Compound & Space group & Case & Method & Remark & Result \\
\hline
RuO2 & P42/mnm & rutile-type structure, in tension along [100], other stresses relaxed & DFT (r2SCAN) & run without spin, though a magnetic state lies lower at the highest stress; past the first instability in r2SCAN & transverse strain ε_⊥ orthogonal to [010] and the load under an applied tensile strain of 32.5% -2.5 % \\
wurtzite GaN & - & substitutional In impurity at the Ga site paired with a substitutional Fe impurity at the Ga site, total spin moment of 5 μB in the 0 charge state and 4 μB in the -1 charge state, with a metastable structure in the -1 charge state & hybrid DFT (HSE06) & - & (0/-) CTL above the VBM 2.74 eV; (0/-) CTL below the CBM 0.47 eV \\